Simulation summary

HfO2:Yb (Pca2₁, 12.5% cation-site substitution, 3.12% of O sites vacant for charge balance), zero external stress, random alloy modelled by one Hf28Yb4O62 SQS
functional: r2SCAN+rVV10
density: 10.296 g/cm³
effective polar phonon frequency: 290 cm-1

gaseous SiH2ClBr, name: bromochlorosilane
functional: ωB97M-V//ωB97X-D3(BJ)
Si 3p share of the extra electron's orbital in the relaxed anion: 44 %
Br 4p share of the extra electron's orbital in the relaxed anion: 19 %
Si 3s share of the extra electron's orbital in the relaxed anion: 18 %
Cl 3p share of the extra electron's orbital in the relaxed anion: 14 %
root-mean-square radius of the extra electron's orbital in the relaxed anion: 2.1 Å